Simulation summary

According to AM05, wurtzite indium(III) nitride [P6₃mc, no. 186] ((101̄0)-plane biaxial strain: -1.5%) has a calculated band gap of 0.00 eV. When unstrained InN (P63mc) is measured, the band gap is 0.69 eV.
According to PBE+D3(BJ), SbVSe4 [P-6m2] has a formation energy of -0.26 eV/atom.